DFT results

Calculations on PbVO3 (P4mm) with DFT (r2SCAN) yield a magnetization M of 0.20 μ_B/atom.